Simulation summary

According to r²SCAN+rVV10, Li and Zr co-doped wurtzite GaN (4.17% and 8.33% of cation sites, respectively) (no applied stress, one SQS realization with cell contents Ga42Zr4Li2N48) has a mean Z*⊥(N), perpendicular to c of -2.69 e and a mean transverse (Born) effective charge Z*T of N for displacement and polarization along c of -2.84 e.
At the r²SCAN+rVV10 level, wurtzite Al0.67Sc0.33N alloyed with Zn at 4.17% of the metal sites and O at 4.17% of the non-metal sites (no applied stress, one SQS realization with cell contents Al30Sc16Zn2N46O2) shows a mean Z*⊥(N), perpendicular to c of -2.74 e, a mean transverse (Born) effective charge Z*T of N for displacement and polarization along c of -2.94 e, a mean Z*⊥(O), perpendicular to c of -2.40 e and a mean transverse (Born) effective charge Z*T of O for displacement and polarization along c of -2.51 e.
According to r²SCAN+rVV10, Mg and Ti co-doped wurtzite GaN (8.33% and 8.33% of cation sites, respectively) (no applied stress, one SQS realization with cell contents Ga40Mg4Ti4N48) has a mean Z*⊥(N), perpendicular to c of -2.67 e and a mean transverse (Born) effective charge Z*T of N for displacement and polarization along c of -2.84 e.
At the r²SCAN+rVV10 level, wurtzite AlN with Mg on 25% of the cation sites and Zr on 25% of the cation sites (stress-free, one quasi-random Al24Mg12Zr12N48 cell) shows a mean Z*⊥(N), perpendicular to c of -2.76 e and a mean transverse (Born) effective charge Z*T of N for displacement and polarization along c of -2.98 e.
At the r²SCAN+rVV10 level, Ca and Zr co-doped wurtzite AlN (8.33% and 8.33% of cation sites, respectively) ((0001) layer biaxially strained by -2%, one Al40Ca4Zr4N48 quasirandom cell, no configurational averaging) shows a mean Z*⊥(N), perpendicular to c of -2.65 e and a mean transverse (Born) effective charge Z*T of N for displacement and polarization along c of -2.79 e.
According to r²SCAN+rVV10, wurtzite AlN with Mg on 16.7% of the cation sites and Ti on 16.7% of the cation sites ((0001) film at +3% biaxial strain, one quasi-random Al32Mg8Ti8N48 cell) has a mean Z*⊥(N), perpendicular to c of -2.65 e and a mean transverse (Born) effective charge Z*T of N for displacement and polarization along c of -2.91 e.
According to r²SCAN+rVV10, wurtzite Al0.75Sc0.25N with Zr on 6.25% of the cation sites and compensating vacancies on 2.08% of the cation sites ((0001) film at -2% biaxial strain, one quasi-random Al32Sc12Zr3N48 cell) has a mean Z*⊥(N), perpendicular to c of -2.76 e and a mean transverse (Born) effective charge Z*T of N for displacement and polarization along c of -2.93 e.
At the r²SCAN+rVV10 level, wurtzite GaN with Zn on 8.33% of the cation sites and Zr on 8.33% of the cation sites ((0001) film at 0% biaxial strain, one quasi-random Ga40Zn4Zr4N48 cell) shows a mean Z*⊥(N), perpendicular to c of -2.71 e and a mean transverse (Born) effective charge Z*T of N for displacement and polarization along c of -2.88 e.
According to r²SCAN+rVV10, Zn and Zr co-doped wurtzite AlN (8.33% and 8.33% of cation sites, respectively) ((0001) layer biaxially strained by -3%, one Al40Zn4Zr4N48 quasirandom cell, no configurational averaging) has a mean Z*⊥(N), perpendicular to c of -2.61 e and a mean transverse (Born) effective charge Z*T of N for displacement and polarization along c of -2.78 e.
According to r²SCAN+rVV10, wurtzite Al0.67Sc0.33N with La on 16.7% of the cation sites ((0001) film at +1% biaxial strain, one quasi-random Al24Sc16La8N48 cell) has a mean Z*⊥(N), perpendicular to c of -3.01 e and a mean transverse (Born) effective charge Z*T of N for displacement and polarization along c of -3.14 e.
According to r²SCAN+rVV10, wurtzite AlN with Li on 16.7% of the cation sites and Ta on 16.7% of the cation sites (stress-free, one quasi-random Al32Li8Ta8N48 cell) has a mean Z*⊥(N), perpendicular to c of -2.62 e and a mean transverse (Born) effective charge Z*T of N for displacement and polarization along c of -2.98 e.
At the r²SCAN+rVV10 level, Zn and Hf co-doped wurtzite GaN (16.7% and 16.7% of cation sites, respectively) ((0001) layer biaxially strained by -2%, one Ga32Zn8Hf8N48 quasirandom cell, no configurational averaging) shows a mean Z*⊥(N), perpendicular to c of -2.71 e and a mean transverse (Born) effective charge Z*T of N for displacement and polarization along c of -2.87 e.
According to r²SCAN+rVV10, Mg and Zr co-doped wurtzite AlN (16.7% and 16.7% of cation sites, respectively) (no applied stress, one SQS realization with cell contents Al32Mg8Zr8N48) has a mean Z*⊥(N), perpendicular to c of -2.69 e and a mean transverse (Born) effective charge Z*T of N for displacement and polarization along c of -2.87 e.
At the r²SCAN+rVV10 level, Zn and Si co-doped wurtzite AlN (4.17% and 4.17% of cation sites, respectively) (no applied stress, one SQS realization with cell contents Al44Zn2Si2N48) shows a mean Z*⊥(N), perpendicular to c of -2.53 e and a mean transverse (Born) effective charge Z*T of N for displacement and polarization along c of -2.68 e.
At the r²SCAN+rVV10 level, Zn and Si co-doped wurtzite GaN (8.33% and 8.33% of cation sites, respectively) ((0001) layer biaxially strained by -2%, one Ga40Zn4Si4N48 quasirandom cell, no configurational averaging) shows a mean Z*⊥(N), perpendicular to c of -2.60 e and a mean transverse (Born) effective charge Z*T of N for displacement and polarization along c of -2.76 e.
According to r²SCAN+rVV10, Mg and Ti co-doped wurtzite GaN (16.7% and 16.7% of cation sites, respectively) ((0001) layer biaxially strained by 0%, one Ga32Mg8Ti8N48 quasirandom cell, no configurational averaging) has a mean Z*⊥(N), perpendicular to c of -2.72 e and a mean transverse (Born) effective charge Z*T of N for displacement and polarization along c of -2.87 e.